First-principles data

formula & method & remark & E$_a$ from the adsorbed reactant [eV] \\
\hline
decomposition of chemisorbed or physisorbed AlFI$_2$ to surface-bound AlI$_2$ and F on Al/Co-terminated CoAl(110) & RPBE//rev-vdW-DF2 & an adsorbate has partly split; the barrier may be too low, as DFT didn't follow the whole path & 1.88 \\